Calculated properties

r2SCAN meta-GGA run on Ni3SnN (space group Pm-3m), (210)-oriented surface, non-spin-polarized finished: surface energy = 0.8 J m⁻²
r2SCAN meta-GGA run on Nb3In (space group Pm-3n), (100) surface finished: surface energy = 2.0 J m⁻²